Computed values

crystal & symmetry & system & method & density of states within about 0.4 eV of the Fermi level [states/eV per atom] & spin polarisation near the Fermi level [%] & largest spin moment on one atom [μB] & energy relative to the unstrained cell [meV/atom] & uniaxial stress, positive in tension [GPa] \\
\hline
TiNiAl & Amm2, #38 & +3% [010] uniaxial strain & DFT (LDA) & 1.015 & 4.97 & 0.352 & 8.600 & 6.870 \\